HSEsol predicts that InAlSb2 (I-42d) has a computed least direct gap of 1.38 eV, a computed band gap with spin-orbit coupling of 1.15 eV, a density of 5.14 g/cm³ and an energy above competing phases of 0 meV/atom.